First-principles data

Crystal  Space group  Method  Remark  Elastic Debye temperature θ_D [K]
MgZn2S2Se  P3m1  DFT (PBEsol)  -  302.5
Rb3InI4  Cmmm  DFT (PBEsol)  -  109.5
La6GaFeO2  Fm-3m  SevenNet-l3i5 (machine-learned potential)  not the ground state  184.8
In2Se  P-3m1  DFT (PBEsol)  -  182.3
Hf2RuCu  P4/mmm  DFT (PBEsol)  -  294.9
Mg2Zn4Se5Te  P3  DFT (PBEsol)  -  242.6
AgTlSiSe4  I-4  DFT (PBEsol)  -  190.4
PbScO2F  P21/m  DFT (r2SCAN)  -  262.0
LaMn2Sb2  P-3m1  DFT (PBEsol)  -  229.3
Sn2Pb3Si3  Amm2  MACE-MPA-0 (machine-learned potential)  -  133.4
Co2InB2  Cmmm  PET-OMat-S (machine-learned potential)  -  376.9
Ca2Pd4SiGeSb2  Amm2  DFT (PBEsol)  -  226.1
ScGa2AlN4  I-4  DFT (PBEsol)  -  580.7
RbRhS2  P-3m1  DFT (PBEsol)  -  327.4
Y2RuPtZn  Imm2  DFT (PBEsol)  -  256.9
Ga3In2P4Sb  Cm  SevenNet-0 (machine-learned potential)  -  252.8
CaSn3Se4  Pm-3m  DFT (PBEsol)  -  252.1
Rb2Li2PtO4  C2/m  DFT (PBEsol)  -  355.1
La2IrTe  R-3m  HSE03  -  205.6
Rb2Na2ThO4  C2/m  DFT (PBEsol)  -  263.2
Tl2Se5  I4/m  DFT (r2SCAN)  -  155.7
SrIrCuZn  R3m  hybrid DFT (HSE06)  -  226.5
Ti2GeN  R-3m  HISS  -  396.2
MgScTa  P3m1  HSE12  -  307.4